{"formula": "Mn6PdAu2", "sg": "I4/mmm, no. 139", "xc": "r2SCAN", "formation enthalpy [eV atom⁻¹]": -0.34}
{"formula": "Cu3O4", "sg": "Cmmm, no. 65", "xc": "r2SCAN+rVV10", "formation enthalpy [eV atom⁻¹]": -0.63}